Calculated properties

compound	case	functional	remark	result
amorphous In-Zn oxide (In:Zn = 1:5)	Zn atom (bonded to 4 O at 1.88 to 2.02 Å), defect-free, quenched sample 4	r2SCAN with semicore states	such values missed their lab check; a learned potential made the glass	quadrupole coupling C_Q of ⁶⁷Zn -23.0 MHz
non-crystalline In–Ga–Zn oxide with [In]:[Ga]:[Zn] = 1:4:1	Zn atom (neighbours O at 1.91, 2.18, 2.34 and 2.38 Å; H at 1.72 Å; nearest metal Ga at 2.97 Å; 1.72 Å from the defect) at an O vacancy holding one H (charge -1; as H on metal; the missing O was bonded to 1 In, 1 Ga and 1 Zn; nearest metals Zn at 2.2 Å, Ga at 2.2 Å, In at 2.5 Å, Ga at 2.8 Å and Zn at 3.1 Å)	HSE06 on r2SCAN geometries	such values missed their lab check; a learned potential made the glass; it may ionize in a larger cell; metals trap two of the electrons, and in HSE06 such forms are almost never as stable as charge +1	quadrupole coupling C_Q of ⁶⁷Zn -36.7 MHz; field-gradient asymmetry η 0.82
non-crystalline In–Ga–Zn oxide with [In]:[Ga]:[Zn] = 1:1:4	Zn atom (bonded to 5 O; to 4 O without the defect; 2.53 Å from the defect) at interstitial H (charge -1; as H on metal; nearest metals Zn at 1.9 Å, In at 1.9 Å, Zn at 2.2 Å, Zn at 2.5 Å and Zn at 3.2 Å)	DFT (r2SCAN)	such values missed their lab check; a learned potential made the glass; usually not the lowest form at this charge; includes a lasting rearrangement of the glass	quadrupole coupling C_Q of ⁶⁷Zn -29.1 MHz; field-gradient asymmetry η 0.66
amorphous In-Zn mixed oxide with a molar In-to-Zn ratio of 1:2	Zn atom (bonded to 5 O; 3.78 Å from the defect) at an O vacancy holding one H (charge +1; as H on metal; the missing O was bonded to 2 In and 2 Zn; nearest metals Zn at 2.0 Å, In at 2.1 Å, Zn at 2.1 Å, In at 2.5 Å and Zn at 2.9 Å)	LAK on r2SCAN geometries	such values missed their lab check; a learned potential made the glass	quadrupole coupling C_Q of ⁶⁷Zn 18.6 MHz
non-crystalline In–Ga–Zn oxide with [In]:[Ga]:[Zn] = 3:1:2	Zn atom (bonded to 4 O; 3.92 Å from the defect) at interstitial H (charge -1; as H on metal; nearest metals In at 1.8 Å, Zn at 2.0 Å, Ga at 2.7 Å, In at 2.8 Å and Zn at 2.9 Å)	DFT (r2SCAN)	such values missed their lab check; a learned potential made the glass; usually not the lowest form at this charge; includes a lasting rearrangement of the glass	quadrupole coupling C_Q of ⁶⁷Zn -20.1 MHz; field-gradient asymmetry η 0.72
amorphous In-Zn mixed oxide with a molar In-to-Zn ratio of 2:1	Zn atom (bonded to 4 O; 3.89 Å from the defect) at an O vacancy (charge +2; the missing O was bonded to 3 In and 1 Zn; nearest metals In at 2.3 Å, In at 2.5 Å, In at 2.6 Å, In at 2.8 Å and Zn at 2.9 Å)	LAK on r2SCAN geometries	such values missed their lab check; a learned potential made the glass; includes a lasting rearrangement of the glass	quadrupole coupling C_Q of ⁶⁷Zn 47.4 MHz
amorphous In-Zn mixed oxide with a molar In-to-Zn ratio of 1:3	Zn atom (bonded to 4 O; 3.29 Å from the defect) at interstitial H (charge -1; as H on metal; nearest metals Zn at 1.7 Å, Zn at 1.8 Å, Zn at 2.4 Å, Zn at 3.0 Å and Zn at 3.3 Å)	LAK on r2SCAN geometries	such values missed their lab check; a learned potential made the glass; it may ionize in a larger cell; usually not the lowest form at this charge	quadrupole coupling C_Q of ⁶⁷Zn 24.4 MHz
non-crystalline In–Ga–Zn oxide with [In]:[Ga]:[Zn] = 1:3:2	Zn atom (bonded to 4 O; 3.79 Å from the defect) at interstitial H (charge -1; as H on metal; nearest metals Zn at 1.6 Å, Ga at 1.9 Å, Ga at 2.7 Å, Zn at 2.7 Å and Zn at 3.6 Å)	DFT (r2SCAN)	such values missed their lab check; a learned potential made the glass; usually not the lowest form at this charge	quadrupole coupling C_Q of ⁶⁷Zn 7.0 MHz; field-gradient asymmetry η 0.71
non-crystalline In–Ga–Zn oxide with [In]:[Ga]:[Zn] = 2:3:1	Zn atom (neighbours O at 1.85, 1.93 and 2.28 Å; H at 1.64 Å; nearest metal Zn at 2.63 Å; 1.64 Å from the defect) at an O vacancy holding one H (charge -1; as H on metal; the missing O was bonded to 1 In, 1 Ga and 2 Zn; nearest metals Zn at 1.8 Å, Zn at 1.9 Å, Ga at 2.1 Å, In at 2.4 Å and In at 3.4 Å)	DFT (r2SCAN)	such values missed their lab check; a learned potential made the glass; metals trap two of the electrons, and in HSE06 such forms are almost never as stable as charge +1	quadrupole coupling C_Q of ⁶⁷Zn 36.8 MHz; field-gradient asymmetry η 0.69
amorphous In-Ga-Zn oxide (In:Ga:Zn = 1:1:2)	Zn atom (bonded to 4 O; 3.83 Å from the defect) at an O vacancy holding one H (charge +1; as H on metal; the missing O was bonded to 1 In and 2 Zn; nearest metals Zn at 1.9 Å, Zn at 1.9 Å, In at 2.8 Å, Ga at 3.2 Å and Ga at 3.4 Å)	HSE06 on r2SCAN geometries	such values missed their lab check; a learned potential made the glass	quadrupole coupling C_Q of ⁶⁷Zn 48.5 MHz
amorphous Ga-Zn oxide (Ga:Zn = 2:1)	Zn atom (bonded to 4 O; 3.85 Å from the defect) at an O vacancy with one H 3.0 Å away (charge -1; as H on metal; the missing O was bonded to 2 Ga and 2 Zn; the metals nearest to the vacant site are Ga at 1.1 Å, Ga at 1.7 Å, Zn at 2.5 Å, Ga at 3.2 Å and Zn at 3.4 Å)	HSE06 on r2SCAN geometries	such values missed their lab check; a learned potential made the glass; metals trap two of the electrons; includes a lasting rearrangement of the glass	quadrupole coupling C_Q of ⁶⁷Zn 38.1 MHz
non-crystalline In–Ga–Zn oxide with [In]:[Ga]:[Zn] = 5:1:6	Zn atom (bonded to 4 O; 2.74 Å from the defect) at two interstitial H from a split H2 (charge 0; as one H on metal and a hydroxyl; the metals nearest to either H are Zn at 1.7 Å, Zn at 1.8 Å, In at 2.7 Å, Zn at 2.7 Å and Zn at 2.7 Å)	DFT (r2SCAN)	such values missed their lab check; a learned potential made the glass	quadrupole coupling C_Q of ⁶⁷Zn 22.2 MHz; field-gradient asymmetry η 0.48